Calculated properties

Calculations on Ba2ZnTeSe5 [Cmc21] with r2SCAN+rVV10 yield an average QTAIM charge of Ba of 1.45 e, an average QTAIM charge of Zn of 0.78 e, an average QTAIM charge of Te of 0.92 e and an average QTAIM charge of Se of -0.92 e. Calculations on Ca3Ge [P2_1/m] with r2SCAN yield an average QTAIM charge of Ca of 0.90 e and an average QTAIM charge of Ge of -2.70 e. Calculations on Ag2AsSe5 [P1] with r2SCAN+rVV10 yield an average QTAIM charge of Ag of 0.36 e, an average QTAIM charge of As of 0.48 e and an average QTAIM charge of Se of -0.24 e. Calculations on Rb2AgF3 [C2/c] with r2SCAN yield an average QTAIM charge of Rb of 0.89 e, an average QTAIM charge of Ag of 0.66 e and an average QTAIM charge of F of -0.81 e. Calculations on SrNi2Ga9 [P6/mmm] with r2SCAN yield an average QTAIM charge of Sr of 1.39 e, an average QTAIM charge of Ni of -0.64 e and an average QTAIM charge of Ga of -0.01 e. Calculations on LiScNiSn [F-43m] with r2SCAN yield an average QTAIM charge of Li of 0.83 e, an average QTAIM charge of Sc of 1.42 e, an average QTAIM charge of Ni of -1.19 e and an average QTAIM charge of Sn of -1.06 e. Calculations on MgNi4Al3 [R-3m] with r2SCAN yield an average QTAIM charge of Mg of 1.59 e, an average QTAIM charge of Ni of -1.69 e and an average QTAIM charge of Al of 1.73 e. Calculations on Ba3Ru2O9 [R-3c] with r2SCAN yield an average QTAIM charge of Ba of 1.64 e, an average QTAIM charge of Ru of 2.15 e and an average QTAIM charge of O of -1.03 e. With r2SCAN, we obtain for GdCuS2 [P2_1/c] an average QTAIM charge of Gd of 1.91 e, an average QTAIM charge of Cu of 0.45 e and an average QTAIM charge of S of -1.18 e. With r2SCAN+U, we obtain for RbPuO3(SeO3) [P1] an average QTAIM charge of Rb of 0.92 e, an average QTAIM charge of Pu of 2.76 e, an average QTAIM charge of Se of 2.07 e and an average QTAIM charge of O of -0.96 e. Calculations on YSc2IrO8 [Cmmm] with r2SCAN yield an average QTAIM charge of Y of 2.27 e, an average QTAIM charge of Sc of 2.11 e, an average QTAIM charge of Ir of 2.47 e and an average QTAIM charge of O of -1.12 e. Calculations on InHCl [I4/mmm] with r2SCAN+rVV10 yield an average QTAIM charge of In of 0.76 e, an average QTAIM charge of H of -0.02 e and an average QTAIM charge of Cl of -0.74 e. With r2SCAN, we obtain for LaCu2Zn [R3m] an average QTAIM charge of La of 1.36 e, an average QTAIM charge of Cu of -0.49 e and an average QTAIM charge of Zn of -0.39 e. With r2SCAN, we obtain for BaCoN3 [Cmcm] an average QTAIM charge of Ba of 1.48 e, an average QTAIM charge of Co of 0.98 e and an average QTAIM charge of N of -0.82 e. Calculations on La3MgPd8 [R3m] with r2SCAN yield an average QTAIM charge of La of 1.43 e, an average QTAIM charge of Mg of 1.39 e and an average QTAIM charge of Pd of -0.71 e. Calculations on Hf6N [P-31c] with r2SCAN yield an average QTAIM charge of Hf of 0.33 e and an average QTAIM charge of N of -2.00 e.